DFT results

aqueous-phase hydrolysis of the In-P linkage by water in the In(OH)2(H2O)-PH2 cluster representing InP, pure-water hydrolysis, 2 explicit water molecules added by PBE0-D3(BJ)/SMD//B3LYP-D4 (remark: this method missed its lab check; the metal has fewer neighbors than in many solids, so may react far more easily than its film; the metal may hold too few waters; ωB97M-V's barriers on metals are below measured ones) -> maximum Gibbs energy rise from the reactants or any minimum to a later transition state at 25 °C 83.4 kJ mol⁻¹, log10 k (Eyring, per bond, k in s⁻¹, 25 °C, pure water) -1.8
Si–N bond cleavage by HF at Si(NH2)2-NH in the Si(NH2)2NH(SiH2NH)3 ring (silicon nitride cluster model) in aqueous solution, 3 added explicit waters, c(etchant) = 1 mol/L, along the associative path by ωB97M-V/C-PCM//B3LYP-D4 (remark: this method missed its lab check; probably overstates the barrier, as another protonated group would leave first; ωB97M-V's Si-N barriers are far below those from measured etch rates) -> maximum Gibbs energy rise from the reactants or any minimum to a later transition state at 25 °C 58.8 kJ mol⁻¹, log10 of the per-bond transition state theory rate in s⁻¹ at 25 °C in 1 M etchant 2.5
reaction of OH⁻ with GeH(GeH3)2-H (a germanium cluster model) in water that breaks the Ge–H bond, 1 further explicit water, etchant at 1 mol/L, direct path with no adduct by ωB97M-V/C-PCM//B3LYP-D4 (remark: this method missed its lab check; with so few waters the separated reactants lie too high, so the etchant seems too reactive; ωB97M-V's barriers for Ge and SiGe are far above those from measured etch rates) -> maximum Gibbs energy rise from the reactants or any minimum to a later transition state at 25 °C 87.6 kJ mol⁻¹, log10 of the per-bond transition state theory rate in s⁻¹ at 25 °C in 1 M etchant -2.6
wet-etch step in which HCl in water breaks the Ga-As bond of the GaAs cluster model Ga(OH)2(H2O)-AsH2, 3 extra explicit H2O, [preassociated etchant] = 1 M, direct route, no adduct by DLPNO-CCSD(T)/CBS//B3LYP-D4 plus ωB97M-V/SMD solvation (remark: this method missed its lab check; a lower path may exist; the metal has fewer neighbors than in many solids, so may react far more easily than its film; the metal may hold too few waters; ωB97M-V's barriers on metals are below measured ones) -> Gibbs free energy of activation ΔG‡ at 25 °C for the greatest climb from the reactants or any previously reached minimum (whether or not on the path) 89.4 kJ mol⁻¹, log10 of the reaction rate per bond in 1/s from the Eyring equation at 25 °C with the preassociated etchant complex at 1 M -2.9
reaction of the F⁻ ion with SiH(SiH3)2-H (a cluster model of Si) in water that breaks the Si-H bond, 3 added explicit waters, c(etchant) = 1 mol/L, along the associative path by LC-ωPBE-D3(BJ)/SMD//B3LYP-D4 (remark: this method missed its lab check) -> maximum Gibbs energy rise from the reactants or any minimum to a later transition state at 25 °C 121.9 kJ mol⁻¹, log10 of the per-bond transition state theory rate in s⁻¹ at 25 °C in 1 M etchant -8.6
aqueous oxidation of the Si-Si bond of Si(SiH3)(OH)2-SiH3 (a cluster model of silicon) by H2O2 with H3O⁺, stepwise oxidation mechanism, with 3 additional explicit waters, etchant as a preformed complex at 1 M by r2SCAN-D4/SMD//B3LYP-D4 (remark: this method missed its lab check) -> maximum Gibbs energy rise from the reactants or any minimum to a later transition state at 25 °C 50.7 kJ mol⁻¹, log10 of the reaction rate per bond in 1/s from the Eyring equation at 25 °C with the preassociated etchant complex at 1 M 3.9
aqueous-phase In–P bond scission in the InP cluster model In(OH)2(H2O)-PH2 by CH3COOH, 3 added explicit waters, c(etchant) = 1 mol/L, via initial addition of the new group to the metal by LC-ωPBE-D3(BJ)/SMD//B3LYP-D4 (remark: this method missed its lab check; the metal has fewer neighbors than in many solids, so may react far more easily than its film; the metal may hold too few waters; ωB97M-V's barriers on metals are below measured ones) -> maximum Gibbs energy rise from the reactants or any minimum to a later transition state at 25 °C 84.9 kJ mol⁻¹, log10 of the per-bond transition state theory rate in s⁻¹ at 25 °C in 1 M etchant -2.1
the aqueous cleavage of the Si-N bond of Si(OH)3-NHSi(CH3)3 (a cluster model of SiCN) by water, 3 further explicit waters, in pure water, associative path by PBE0-D3(BJ)/SMD//B3LYP-D4 (remark: this method missed its lab check; ωB97M-V's Si-N barriers are far below those from measured etch rates) -> maximum Gibbs energy rise from the reactants or any minimum to a later transition state at 25 °C 77.2 kJ mol⁻¹, log10 k (Eyring, per bond, k in s⁻¹, 25 °C, pure water) -0.7